DFT results

When Cs2Se (phase not stated) is measured, the cohesive energy is 2.85 eV per atom (heats of formation) and the density is 4.39 g/cm³ (pycnometric). With r2SCAN+rVV10, we obtain for Cs2Se (Fdd2) an energy above hull of 78 meV/atom, a cohesive energy of 2.66 eV/atom and a density of 4.14 g/cm³.

With r²SCAN, we obtain for InPd8Nb2 (C2/m) an absorption of a small sphere in water (400 to 700 nm) of 11 μm²/μm³ and an absorption of a small sphere in water (700 to 1350 nm) of 4.3 μm²/μm³.

With r²SCAN, we obtain for NpTl4F10 (C2/m) a states at Fermi level with spin-orbit coupling of 0.17 per eV per atom.

With r²SCAN, we obtain for Al3Ir2NiTi2Zr (Amm2) a quadrupole coupling size (Ti) of 22.1 MHz, a highest NQR line (Ti) of 4.68 MHz, a field gradient Vzz (Ni) of 2.49 ×10²¹ V/m², a field gradient's asymmetry (Ni) of 0.09, a quadrupole coupling size (Ni) of 9.75 MHz and a highest NQR line (Ni) of 4.88 MHz.

Calculations on MgLa2CSb (P4/mmm) with r²SCAN yield an absorption of a small sphere in water (400 to 700 nm) of 11 μm²/μm³ and an absorption of a small sphere in water (700 to 1350 nm) of 9.7 μm²/μm³.

With r2SCAN+rVV10 shifted to the HSE06 gap, we obtain for NH4NaS (R-3m) an onset of direct absorption at 1 per μm of 4.36 eV, a computed onset above band gap of 0.25 eV, an onset of direct absorption at 10 per μm of 4.87 eV, a direct absorption at 589 nm of 0.00 per μm and an efficiency of an ideal solar cell 0.5 μm thick by direct absorption of 0.0 %.

With r2SCAN+rVV10, we obtain for GdTlSeS (R3m) a mean Bader basin volume (Tl) of 30.3 Å³, a mean Bader basin volume (Gd) of 17.2 Å³, a mean Bader basin volume (Se) of 32.9 Å³ and a mean Bader basin volume (S) of 30.3 Å³.

Calculations on InZn2Zr3 (P4/mmm) with r²SCAN yield a quadrupole coupling size (In) of 206 MHz and a highest NQR line (In) of 34.4 MHz.

With r2SCAN+U, we obtain for MgFe4P4O16 (P-1) an energy of formation of -2.3 eV per atom.

With r2SCAN+rVV10 shifted to the HSE06 gap, we obtain for IrAgI4 (C2/m) a refractive index at long wavelengths of 2.72, an electronic permittivity of 7.41, a refractive index at 589 nm of 3.37, a birefringence at long wavelengths of 0.078, a birefringence at 589 nm of 0.609 and an onset of direct absorption at 1 per μm of 1.93 eV.

With r²SCAN, we obtain for FeCaBN (P4/nmm) a nearest neighbours (B–N) of 1.37 Å, a nearest neighbours (Fe–B) of 2.25 Å and a nearest neighbours (Ca–N) of 2.45 Å.

Calculations on AlCdCl4 (P-1) with HSE06 yield a computed band gap of 3.9 eV.

With r2SCAN+rVV10, we obtain for BiSn4Sb2 (R-3m) a computed band gap of 0.0 eV.

With r2SCAN+rVV10, we obtain for C4H4O4 (P21/c) an electrons per atom (filled shells, C 2p) of 2.4, a band centre from the valence band top (filled shells, C 2p) of -4.77 eV, an electrons per atom (filled shells, H 1s) of 0.5, a band centre from the valence band top (filled shells, H 1s) of -6.03 eV, an electrons per atom (filled shells, O 2p) of 4.7 and a band centre from the valence band top (filled shells, O 2p) of -3.30 eV.

With r²SCAN, we obtain for NbTa3C (C2/m) an elastic constant (C46) of -18.9 GPa.

Calculations on CaAg5In2 (Immm) with r²SCAN yield an interband ε2 (3 eV) of 6.0 and an interband ε2 (5 eV) of 3.8.